With ωB97X-D3(BJ), we obtain for the gas-phase oxidative addition Ir(acac)(cod) + CH4 → IrH(acac)(CH3)(cod) (acac: acetylacetonate, cod: 1,5-cyclooctadiene) a first reactant's Hirshfeld charge on iridium of 0.20 e, a d(C–H) of the reacting bond in the second reactant of 1.10 angstrom, a C-H Mayer BO (reacting bond, reactant 2) of 1.00 and a Hirshfeld charge of the carbon atom in the second reactant of -0.17 e.
With ωB97X-D3(BJ), we obtain for the gas-phase oxidative addition of CH$_{3}$CH$_{2}$I to Ir(Me-amd)(CO)$_{2}$, giving Ir(Me-amd)(C$_{2}$H$_{5}$)I(CO)$_{2}$ (Me-amd: N,N'-dimethylacetamidinate) a first reactant's Hirshfeld charge on iridium of 0.06 e, a d(C–I) of the reacting bond in the second reactant of 2.13 angstrom, a C-I Mayer BO (reacting bond, reactant 2) of 1.03 and a net atomic charge of the reacting C in reactant 2 by Hirshfeld partitioning of -0.08 e.
Calculations on the gas-phase oxidative addition Ir(EtCp)(CO) + SiH2Cl2 → Ir(SiH2Cl)(EtCp)Cl(CO) with ωB97X-D3(BJ) yield a first reactant's Hirshfeld charge on iridium of 0.02 e, a d(Si–Cl) of the reacting bond in the second reactant of 2.04 angstrom, a Si-Cl Mayer BO (reacting bond, reactant 2) of 1.18 and a Hirshfeld charge of the silicon atom in the second reactant of 0.35 e.